Computed values

YScZr2 (Amm2) / DFT-r2SCAN / electric field gradient (EFG) V_zz at yttrium nuclei: 1.27 ×10²¹ V/m² / EFG asymmetry parameter η at the Y site: 0.79 / electric field gradient (EFG) V_zz at scandium nuclei: 1.08 ×10²¹ V/m² / EFG asymmetry parameter η at the Sc site: 0.70 / modulus of the scandium nuclear quadrupole coupling e²Qq/h: 5.76 MHz / highest Sc NQR frequency: 1.17 MHz